With r²SCAN+U, we obtain for GeV₂O₆ [P1̄, No. 2] an electrons per atom (filled shells, O 2p) of 4.9 and a band centre from the valence band top (filled shells, O 2p) of -4.13 eV. Calculations on NaV₃O₆ [P1̄, No. 2] with r²SCAN+U yield an electrons per atom (filled shells, V 3d) of 3.0, a band centre from the valence band top (filled shells, V 3d) of -3.59 eV, an electrons per atom (filled shells, O 2p) of 4.9 and a band centre from the valence band top (filled shells, O 2p) of -4.47 eV. Calculations on Ca₂NBr [R3̄m, No. 166] with r²SCAN yield an electrons per atom (filled shells, N 2p) of 4.9, a band centre from the valence band top (filled shells, N 2p) of -0.37 eV, an electrons per atom (filled shells, Br 4p) of 5.7 and a band centre from the valence band top (filled shells, Br 4p) of -3.91 eV. Calculations on C₁₂H₉BrN₂O [P1̄, No. 2] with r²SCAN+rVV10 yield an electrons per atom (filled shells, N 2p) of 3.6, a band centre from the valence band top (filled shells, N 2p) of -5.03 eV, an electrons per atom (filled shells, Br 4p) of 5.1 and a band centre from the valence band top (filled shells, Br 4p) of -2.63 eV.